Calculations on a neutral O vacancy (V_O) in Ti2Si2O7 in C2/m, no. 12 with HSE06 hybrid DFT yield a change of the net moment by a vacancy of 0.00 μB.
Calculations on SrZnIn3 (112) in I4mm, no. 107 with r2SCAN meta-GGA yield an adsorption energy of whole NH3 in r2SCAN of -0.78 eV.
Calculations on Mg2ZnO3 in P-3m1 with r2SCAN meta-GGA yield a shear modulus of 104 GPa and a Young's modulus of 261 GPa.
Calculations on ZrSn2O6 in Pbcn, no. 60 with r2SCAN meta-GGA yield a formation energy of -2.5 eV per atom.